Simulation summary

With DFT-PBEsol, we obtain for Sr2IrCd intermetallic (space group No. 8) (ε_biax = +2.25% in the (001) plane) a volume of 34.6 Å^3/atom. Calculations on ordered Sn0.25Si0.75 (space group No. 8) with DFT-PBEsol yield a volume of 23.2 Å^3/atom. With DFT-r2SCAN, we obtain for In2Tl2BrCl5 (space group No. 1) a low-frequency dielectric constant of 15.9. Calculations on ordered Mg0.5Cd0.5O (space group No. 15) with PBEsol+D3(BJ) yield a theoretical VBM–CBM gap of 1.14 eV. Calculations on spinel CdIn2O4 (space group Fd-3m) (+1% uniaxial strain along [001], other dimensions held) with DFT-PBEsol yield a theoretical VBM–CBM gap of 0.93 eV. With DFT-PBEsol, we obtain for WMnNiAl intermetallic (space group No. 216) a lowest optical phonon frequency at Γ (imaginary shown as negative) of 181.5 1/cm. Calculations on Sr2TiNbO6 (space group I4/m) with DFT-PBEsol yield a K0 of 179 GPa. With DFT-HSE06, we obtain for Zn4CdMgSe2Te4 (space group No. 21) a theoretical direct band gap of 2.072 eV. Calculations on NbWMo2 intermetallic (space group No. 123) with mBEEF yield a N(E) within ~0.2 eV of EF of 0.477 states/eV per atom and a Fermi velocity averaged over the Fermi surface of 7.519 10⁵ m/s. Calculations on Mg4S2SeTe (space group No. 121) with DFT-r2SCAN yield a low-frequency dielectric constant of 6.8. With AM05+SOC, we obtain for Heusler-type Mn3Si (remark: doubtful) a N(E) within ~0.2 eV of EF of 1.040 states/eV per atom, a largest atomic spin magnetic moment of 2.183 Bohr magnetons and a largest single-atom μ_orb (magnitude) of 0.014 Bohr magnetons. Experiment gives Mn3Si (Fm-3m) an ordered moment of 0.19 μB (D0_3, for Mn, 4.2 K, B/D sites). With SOGGA, we obtain for LaLi4In intermetallic (space group No. 65) a N(E) within ~0.2 eV of EF of 0.614 states/eV per atom. With DFT-PBEsol, we obtain for Ti4RhCu intermetallic (space group No. 123) a formation energy from the elements of -0.36 eV atom⁻¹. Calculations on Sr2AuN (strontium gold nitride) (space group No. 166) with DFT-PBEsol yield a theoretical VBM–CBM gap of 0.50 eV. Calculations on Cd4LaY (space group F-43m) with mBEEF yield a volume of 24.9 Å^3/atom. With DFT-PBEsol, we obtain for GaCd2PN4 (space group No. 31) a K0 of 166 GPa.